First-principles data

According to RPBE, the (110) surface of Al3Co4Fe (Im-3m) (slab: large) has an adsorption energy of O by RPBE of -0.534 eV.
At the RPBE level, LaPd4As2 (P42/mnm) (remark: −0.50 eV on another face) shows an adsorption energy of O by RPBE of 0.04 eV.
According to RPBE, the (10-11) surface of PPtSm (P-6m2) has an adsorption energy of O by RPBE of -1.08 eV, an adsorption energy of C by RPBE of 2.65 eV and an adsorption energy of C less that of O by RPBE of 3.723 eV.
According to RPBE, the (100) surface of TaZnAl (Amm2) has an adsorption energy of O by RPBE of -1.42 eV, an adsorption energy of CO by RPBE of -1.54 eV and an adsorption energy of O less that of CO by RPBE of 0.12 eV.